{"formula": "theta-Al2O3", "sg": "C2/m", "case": "Si on Al's site next to Si on Al's site, charge -1, spin 1/2, on the Al site with 4 O at a mean 1.77 Å and the Al site with 6 O at a mean 1.93 Å, about Cs symmetry, nucleus: Al with 4 O at 1.77 to 1.82 Å, 2.72 Å from the atom with the most spin, mean of 2 alike", "xc": "hybrid DFT (HSE06)", "remark": "this charge is never the stable one", "aluminum-27 nuclear quadrupole coupling eQV_zz/h [MHz]": -3.03, "quadrupolar asymmetry parameter ηQ": 0.56, "Voronoi atomic spin population ρ [electrons]": 0.151, "s-projected spin magnetization within the atom's PAW sphere [electrons]": 0.009, "site-projected net spin of p character (PAW sphere) [electrons]": 0.022, "integrated d spin density inside the atomic PAW sphere [electrons]": 0.015}
{"formula": "wurtzite aluminum nitride", "case": "Zn dopant on an Al site adjacent to an Al vacancy, charge -1, spin 3/2, about Cs symmetry, nucleus: Al with 4 N at 1.84 to 1.89 Å, 1.84 Å from the atom with the most spin, mean of 2 alike", "xc": "DD-PBE0 on HSE06 geometries", "aluminum-27 nuclear quadrupole coupling eQV_zz/h [MHz]": -4.23, "Voronoi atomic spin population ρ [electrons]": 0.004}